First-principles data

## Na3As-type Rb3As [P63/mmc], (0001) surface, 10.9 Å film
WC results
electron affinity: 0.71 eV

## stishovite (SiO2) [P42/mnm], (100) surface, 10.6 Å film
GGA-PBE results
electron affinity: 4.03 eV
measured: SiO2 (amorphous): electron affinity = 0.9 eV (300 K, approximate)

## IrBr₃ (iridium(III) bromide) [C2/m], 2D sheet, 1 ML
r2SCAN+D3(BJ) results
electron affinity: 3.90 eV

## ZnSnAs₂ (zinc tin arsenide) [P3m1], (112̄0) slab, slab thickness = 4.2 Å
LDA results
electron affinity: 4.08 eV

## Ga₂TeSe [R3m], 2D sheet, 2L
PBEsol+D3 results
remark: doubtful
electron affinity: 3.69 eV

## CdZnO₂ [R3m], (112̄0) slab, slab thickness = 5.1 Å
PBE+D3(BJ) results
electron affinity: 4.58 eV

## In₂Ga₂AlP₅ [R3m], (112̄0) slab, slab thickness = 4.0 Å
GGA-PBEsol results
electron affinity: 3.78 eV

## vacancy-ordered double perovskite cesium zirconium iodide, (111) slab, slab thickness = 20.0 Å
r²SCAN results
electron affinity: 3.70 eV

## Y2Sc2InN5 [C2/m], (100) surface, 14.4 Å film
HSE06 results
electron affinity: 2.88 eV

## zincblende indium nitride, (110) slab, slab thickness = 8.9 Å
HSE06 results
electron affinity: 4.73 eV
measured: InN (P63mc): electron affinity = 5.8 eV

## HfZrN₂Cl₂ [C2/m], 2D sheet, 2L
rev-vdW-DF2 results
electron affinity: 4.79 eV

## ScInGaN₃ [P3m1], (112̄0) slab, slab thickness = 9.5 Å
r²SCAN results
electron affinity: 4.35 eV

## AlNbO₄ (aluminum niobate) [Pnc2], (010) slab, slab thickness = 6.9 Å
HSEsol results
electron affinity: 4.44 eV

## PbO (lead(II) oxide), 2D sheet
HSE06 results
electron affinity: 1.74 eV

## GeTe (germanium telluride), film, in (112̄0) orientation,, ≈10-Å-thick layer
PBE0@PBE results
electron affinity: 3.74 eV

## monoclinic ZrO2 [P21/c], (001) surface, 5.2 Å film
GGA-PBEsol results
electron affinity: 3.16 eV
measured: ZrO2 (phase not stated): electron affinity = 2.5 eV

## Sr₂ZrTiO₆ [I4/m], (100) slab, slab thickness = 8.4 Å
GGA-PBEsol results
electron affinity: 3.16 eV

## Ga₄Se₃S [Cm], 2D sheet, 1 ML
PBEsol+D3+SOC results
remark: doubtful
electron affinity: 3.79 eV

## BiSbS₃ [P2₁/m], 2D sheet, 2L
LDA results
electron affinity: 5.50 eV

## CaBrCl (calcium bromide chloride) [P2/m], (110) slab, slab thickness = 7.1 Å
r²SCAN results
electron affinity: 2.09 eV

## HfO₂ (hafnium oxide) [P4₂/nmc], (100) slab, slab thickness = 7.1 Å
GGA-PBE results
electron affinity: 1.89 eV
measured: HfO2 (phase not stated): electron affinity = 2.7 eV

## La₄N₂Se₃ [Pnnm], (100) slab, slab thickness = 10.8 Å
GGA-PBEsol results
electron affinity: 3.47 eV

## LiAlS2 [P3m1], (11-20) surface, 5.6 Å film
GGA-PBEsol results
electron affinity: 3.49 eV

## HgZnS2 [P3m1], (11-20) surface, 7.9 Å film
revPBE results
electron affinity: 4.13 eV

## AlNO₄ [P2₁], (100) slab, slab thickness = 11.6 Å
PW91 results
electron affinity: 5.42 eV

## P2Te3 [Pnma], (010) surface, 3.8 Å film
GGA-PBE results
electron affinity: 3.78 eV

## β-silicon nitride, (0001) slab, slab thickness = 5.9 Å
revPBE results
electron affinity: 3.54 eV
measured: Si3N4 (amorphous): electron affinity = 2 eV

## Mo2Te3S [Cm], sheet, 1 layer
HSE06@PBE results
remark: doubtful
electron affinity: 3.68 eV

## PtS₂ (platinum disulfide) [P3̄m1], 2D sheet, 3L
LDA results
electron affinity: 5.11 eV

## Mg₂CdZn₃O₆ [P31m], (101̄0) slab, slab thickness = 5.0 Å
LDA results
electron affinity: 3.91 eV

## BeCl₂ (beryllium chloride) [P3̄m1], 2D sheet, 2L
PBEsol+D3(BJ) results
electron affinity: 1.73 eV

## Cd₃ZnCl₈ [C2/m], 2D sheet, 2L
PBE+D3(BJ) results
electron affinity: 4.11 eV